## InAuPt₁₄ [Amm2, #38]
DFT (r2SCAN) results
Fermi-level DOS including spin-orbit effects: 1.26 per eV per atom

## SrLa2F8 [Cm]
DFT (r2SCAN) results
nearest-neighbour La–F distance: 2.41 angstrom
nearest-neighbour Sr–F distance: 2.55 angstrom